[r2SCAN meta-GGA] TiCu5 (space group F-43m), V substituting for Ti, 1 in 4 (remark: doubtful): total spin moment per cell = 1.68 μB